compound & theory & remark & result \\
\hline
CdTe$_{0.625}$Se$_{0.375}$/CdTe interface on a (001) CdTe substrate & HSE06 + spin-orbit coupling & - & electron barrier from the first layer into the second 0.315 eV; hole barrier from the first layer into the second -0.109 eV; calculated first layer's gap 1.06 eV; calculated second layer's gap 1.27 eV \\
Ga$_{0.375}$Al$_{0.625}$Sb/AlSb$_{0.875}$As$_{0.125}$ interface on a (001) Al$_{0.8125}$Ga$_{0.1875}$Sb substrate & HSE06 + spin-orbit coupling & - & electron barrier from the first layer into the second -0.0561 eV; hole barrier from the first layer into the second 0.195 eV; calculated first layer's gap 1.30 eV; calculated second layer's gap 1.44 eV \\
In$_{0.1875}$Al$_{0.125}$Ga$_{0.6875}$As$_{0.75}$P$_{0.25}$/Al$_{0.4375}$Ga$_{0.5625}$As$_{0.8125}$P$_{0.1875}$ interface on a (001) GaAs substrate & HSE06 + spin-orbit coupling & - & electron barrier from the first layer into the second 0.234 eV; hole barrier from the first layer into the second 0.179 eV; calculated first layer's gap 1.50 eV; calculated second layer's gap 1.91 eV \\
β-Al$_{0.25}$In$_{0.5}$Ga$_{1.25}$O$_{3}$/β-Ga$_{1.75}$Al$_{0.25}$O$_{3}$ interface on a (010) β-Ga$_{2}$O$_{3}$ substrate & a dielectric-dependent hybrid + spin-orbit coupling & - & electron barrier from the first layer into the second 0.536 eV; calculated first layer's gap 4.58 eV; calculated second layer's gap 5.24 eV \\
Cd$_{0.3125}$Zn$_{0.6875}$Se/Zn$_{0.5625}$Mg$_{0.4375}$S$_{0.3125}$Se$_{0.6875}$ interface on a (001) Zn$_{0.875}$Cd$_{0.125}$Se substrate & HSE06 + spin-orbit coupling & - & electron barrier from the first layer into the second 0.498 eV; hole barrier from the first layer into the second 0.562 eV; calculated first layer's gap 1.90 eV; calculated second layer's gap 2.96 eV \\
BaZrO$_{3}$/Sr$_{0.5}$Ba$_{0.5}$ZrO$_{3}$ interface on a (001) LaLuO$_{3}$ substrate & a dielectric-dependent hybrid + spin-orbit coupling & this method failed a lab check: barrier for electrons & electron barrier from the first layer into the second 0.207 eV \\
β-Ga0.75Al1.25O3/β-AlGa0.75In0.25O3 interface on a (010) β-AlGa0.75In0.25O3 substrate & a dielectric-dependent hybrid + spin-orbit coupling & - & electron barrier from the first layer into the second -0.688 eV; calculated first layer's gap 6.47 eV; calculated second layer's gap 5.80 eV \\
Ga0.75Al0.25Sb/Ga0.3125Al0.6875Sb interface on a (001) Ga0.75Al0.25Sb substrate & HSE06 + spin-orbit coupling & - & electron barrier from the first layer into the second 0.294 eV; hole barrier from the first layer into the second 0.192 eV; calculated first layer's gap 0.872 eV; calculated second layer's gap 1.36 eV \\
β-In0.25Al0.75GaO3/β-Ga2O3 interface on a (001) β-In0.25Al0.75GaO3 substrate & a dielectric-dependent hybrid + spin-orbit coupling & - & electron barrier from the first layer into the second -0.428 eV; calculated first layer's gap 5.50 eV; calculated second layer's gap 5.04 eV \\
Al0.8125Ga0.1875As/Al0.125Ga0.875As0.8125P0.1875 on GaAs(001) & HSE06 + spin-orbit coupling & - & electron barrier from the first layer into the second -0.0258 eV; hole barrier from the first layer into the second -0.345 eV; calculated first layer's gap 1.97 eV; calculated second layer's gap 1.60 eV \\
Al0.125Ga0.875As0.375P0.625/GaP on Al0.1875Ga0.8125P(001) & HSE06 + spin-orbit coupling & - & electron barrier from the first layer into the second 0.0563 eV; hole barrier from the first layer into the second 0.237 eV; calculated first layer's gap 1.91 eV; calculated second layer's gap 2.21 eV \\
KTa0.5Sb0.5O3/SrTiO3 on CaZr0.75Ti0.25O3(001) & a dielectric-dependent hybrid + spin-orbit coupling & this method failed a lab check: barrier for electrons & electron barrier from the first layer into the second -0.876 eV \\
InAs0.4375P0.5625/In0.8125Al0.1875P on InP(001) & HSE06 + spin-orbit coupling & - & electron barrier from the first layer into the second 0.455 eV; hole barrier from the first layer into the second 0.324 eV; calculated first layer's gap 0.896 eV; calculated second layer's gap 1.68 eV \\
Ga$_{0.75}$In$_{0.25}$Sb/Ga$_{0.0625}$Al$_{0.9375}$Sb interface on a (001) In$_{0.125}$Al$_{0.875}$Sb substrate & HSE06 + spin-orbit coupling & - & electron barrier from the first layer into the second 0.657 eV; hole barrier from the first layer into the second 0.431 eV; calculated first layer's gap 0.323 eV; calculated second layer's gap 1.41 eV \\
ZnTe$_{0.875}$Se$_{0.125}$/Cd$_{0.5625}$Mg$_{0.4375}$S$_{0.1875}$Se$_{0.8125}$ interface on a (001) InP substrate & HSE06 + spin-orbit coupling & - & electron barrier from the first layer into the second -0.893 eV; hole barrier from the first layer into the second 1.27 eV; calculated first layer's gap 1.92 eV; calculated second layer's gap 2.30 eV \\
In0.25Al0.75As/AlAs on In0.75Ga0.25P(110) & HSE06 + spin-orbit coupling & - & electron barrier from the first layer into the second -0.121 eV; hole barrier from the first layer into the second 0.0918 eV; calculated first layer's gap 1.94 eV; calculated second layer's gap 1.91 eV \\
Ga$_{0.75}$In$_{0.25}$As/Al$_{0.9375}$Ga$_{0.0625}$As$_{0.75}$Sb$_{0.25}$ interface on a (001) GaAs substrate & HSE06 + spin-orbit coupling & - & electron barrier from the first layer into the second 0.307 eV; hole barrier from the first layer into the second 0.152 eV; calculated first layer's gap 0.950 eV; calculated second layer's gap 1.41 eV \\
In$_{0.125}$Ga$_{0.875}$As$_{0.125}$P$_{0.875}$/Ga$_{0.75}$Al$_{0.25}$As interface on a (001) GaAs substrate & HSE06 + spin-orbit coupling & - & electron barrier from the first layer into the second -0.0129 eV; hole barrier from the first layer into the second -0.135 eV; calculated first layer's gap 1.77 eV; calculated second layer's gap 1.62 eV \\
In$_{0.125}$Al$_{0.5625}$Ga$_{0.3125}$As/Al$_{0.4375}$In$_{0.5625}$As interface on a (001) InP substrate & HSE06 + spin-orbit coupling & - & electron barrier from the first layer into the second -0.249 eV; hole barrier from the first layer into the second 0.0539 eV; calculated first layer's gap 1.49 eV; calculated second layer's gap 1.29 eV \\
CdTe$_{0.125}$Se$_{0.875}$/Cd$_{0.3125}$Mg$_{0.6875}$S$_{0.9375}$Se$_{0.0625}$ interface on a (110) Zn$_{0.375}$Cd$_{0.625}$Se substrate & HSE06 + spin-orbit coupling & - & electron barrier from the first layer into the second 0.638 eV; hole barrier from the first layer into the second 1.17 eV; calculated first layer's gap 1.17 eV; calculated second layer's gap 2.97 eV \\
Zn0.3125Cd0.6875Te/Zn0.3125Cd0.5Mg0.1875Te on Zn0.375Cd0.625Te(001) & HSE06 + spin-orbit coupling & - & electron barrier from the first layer into the second 0.155 eV; hole barrier from the first layer into the second 0.148 eV; calculated first layer's gap 1.40 eV; calculated second layer's gap 1.71 eV \\
MgS$_{0.5625}$Se$_{0.3125}$Te$_{0.125}$/Mg$_{0.875}$Cd$_{0.125}$Se interface on a (110) InP substrate & HSE06 + spin-orbit coupling & - & electron barrier from the first layer into the second -0.193 eV; hole barrier from the first layer into the second 0.128 eV; calculated first layer's gap 3.22 eV; calculated second layer's gap 3.16 eV \\
SrHfO3/KNb0.25Ta0.75O3 interface on a (001) KNb0.25Ta0.75O3 substrate & a dielectric-dependent hybrid + spin-orbit coupling & this method failed a lab check: barrier for electrons & electron barrier from the first layer into the second -2.62 eV \\
In$_{0.1875}$Al$_{0.1875}$Ga$_{0.625}$As/CdS interface on a (110) In$_{0.1875}$Al$_{0.1875}$Ga$_{0.625}$As substrate & HSE06 + spin-orbit coupling & this method failed a lab check: barrier for electrons & electron barrier from the first layer into the second -0.432 eV \\